[PBE] ordered HfSTe0.75Se0.25, nanosheet (remark: doubtful: it includes the strain energy of another functional's geometry): mixing energy relative to isostructural HfSSe and HfSTe sheets = 1.068 meV/atom